Simulation summary

| Formula | Case | Functional | Remark | Energy of mixing from HfPt2S6 and HfZr2S6 as such sheets [meV/atom] |
|---|---|---|---|---|
| PtZrHfS$_{6}$ | sheet | PW91 | doubtful: the cell and its end members may not have kept one structure | 36.57 |